DFT-r2SCAN predicts that an Ir atom inserted into amorphous ZrSiO4 (q = 0, average of the lowest-energy sites of the cells) (remark: this method missed its lab check; a learned potential made the glass) has a NN distance around Ir of 1.99 Å.

DFT-r2SCAN predicts that an extra Ir atom in amorphous TiSi2O6 (charge 0, mean over cells' lowest sites) (remark: this method missed its lab check; a learned potential made the glass) has a NN distance around Ir of 1.89 Å.